crystal; space group; functional; result
NaZr2(PO4)3 (sodium zirconium phosphate); R-3c, no. 167; r²SCAN shifted to the HSE06 gap; "optical absorption edge at 1 μm⁻¹ (direct transitions only) 6.47 eV; calculated absorption onset relative to the band gap 0.27 eV; optical absorption edge at 10 μm⁻¹ (direct transitions only) 6.63 eV; coefficient of direct absorption for 589 nm light 0.00 per μm; ideal PCE at 0.5 μm absorber thickness (direct transitions only) 0.0 %"
Hf3CoGa3; C2/m, no. 12; r2SCAN; "Hf-5d N(EF) per eV per Hf atom 0.75; Co-3d N(EF) per eV per Co atom 0.85; Ga-4s N(EF) per eV per Ga atom 0.013; Ga-4p N(EF) per eV per Ga atom 0.19"
Ca2Pd3AuSi4; P-4m2, no. 115; r2SCAN; "Ca-3d N(EF) per eV per Ca atom 0.39; Pd-4d N(EF) per eV per Pd atom 0.34; Au-5d N(EF) per eV per Au atom 0.14; Si-3p N(EF) per eV per Si atom 0.47"
Ba2AuIn; P4/mmm, no. 123; r2SCAN; "Ba-site Vzz -1.11 ×10²¹ V/m²; EFG asymmetry parameter η at the Ba site 0.00; magnitude of the Ba quadrupole coupling constant 6.31 MHz; highest Ba NQR frequency 3.15 MHz; In-site Vzz -13.2 ×10²¹ V/m²; EFG asymmetry parameter η at the In site 0.00"